Calculations on ordered Mg0.5Cd0.5Se in No. 156 with vdW-DF2 yield a C33 of 71.12 GPa and a C44 of 13.62 GPa.
Calculations on AlLuO3 in No. 160 with DFT (PBEsol) yield a C33 of 303.0 GPa, a C44 of 120.5 GPa, a ν_VRH of 0.305, a polycrystalline P-wave velocity of 6.451 km/s, a speed of sound (shear waves, polycrystal) of 3.414 km/s and a Debye temperature from elastic constants of 506.0 K.
With r2SCAN meta-GGA, we obtain for ordered Ba0.5Sr0.5GeO3 in No. 123 a C33 of 299.9 GPa and a C44 of 162.6 GPa.
Calculations on Mg2SnSiO6 in R3 with PBE+D3(BJ) yield a C33 of 259.4 GPa, a C44 of 80.51 GPa, a ν_VRH of 0.257, a polycrystalline P-wave velocity of 7.794 km/s, a speed of sound (shear waves, polycrystal) of 4.460 km/s and a Debye temperature from elastic constants of 683.4 K.
With DFT (PBEsol), we obtain for ordered Sn0.125Si0.875 in No. 115 a C33 of 138.4 GPa, a C44 of 63.20 GPa, a ν_VRH of 0.241, a HV (empirical estimate) of 7.988 GPa, a polycrystalline P-wave velocity of 7.158 km/s and a speed of sound (shear waves, polycrystal) of 4.183 km/s.
Calculations on GaInNAs in No. 156 with DFT (PBE) yield a C33 of 140.7 GPa, a C44 of 26.73 GPa, a ν_VRH of 0.355, a HV (empirical estimate) of 3.210 GPa, a polycrystalline P-wave velocity of 4.080 km/s and a speed of sound (shear waves, polycrystal) of 1.934 km/s.
With DFT-LDA, we obtain for InGaP2 in P3m1 a C33 of 169.0 GPa, a C44 of 34.27 GPa, a ν_VRH of 0.272, a HV (empirical estimate) of 6.284 GPa, a polycrystalline P-wave velocity of 5.378 km/s and a speed of sound (shear waves, polycrystal) of 3.008 km/s.
With DFT (PBE), we obtain for CdZn3S4 in P3m1 a C33 of 125.1 GPa and a C44 of 22.66 GPa.
Calculations on WTaS4 in No. 187 with rVV10 yield a C33 of 60.36 GPa, a C44 of 10.09 GPa and a ν_VRH of 0.269.
With DFT (PBE), we obtain for Na2Te in No. 194 a C33 of 23.44 GPa and a C44 of 10.36 GPa.
With DFT (PBE), we obtain for PtZnF6 in No. 148 (same cell size and shape as NiPtF6) a C33 of 87.30 GPa and a C44 of 39.94 GPa.
With DFT (PBE), we obtain for Zn3S2Se in No. 156 a C33 of 122.0 GPa, a C44 of 26.64 GPa, a ν_VRH of 0.294, a polycrystalline P-wave velocity of 4.896 km/s, a speed of sound (shear waves, polycrystal) of 2.642 km/s and a Debye temperature from elastic constants of 316.8 K.
With DFT (PBEsol), we obtain for GeSi5 in No. 119 a C33 of 150.1 GPa and a C44 of 72.57 GPa.
Calculations on MgPb2SeTe2 in No. 164 (same cell size and shape as Pb2CdSeTe2) with DFT (PBE) yield a C33 of 63.07 GPa, a C44 of 27.23 GPa, a ν_VRH of 0.271, a polycrystalline P-wave velocity of 3.175 km/s, a speed of sound (shear waves, polycrystal) of 1.780 km/s and a Debye temperature from elastic constants of 187.2 K.
With PBEsol+D3, we obtain for wurtzite MgTe in No. 186 a C33 of 53.66 GPa and a C44 of 9.13 GPa.
Calculations on Ba3Ge2 in No. 96 with PBE+D3(BJ) yield a C33 of 58.16 GPa, a C44 of 21.48 GPa, a ν_VRH of 0.271, a polycrystalline P-wave velocity of 3.112 km/s, a speed of sound (shear waves, polycrystal) of 1.744 km/s and a Debye temperature from elastic constants of 176.9 K.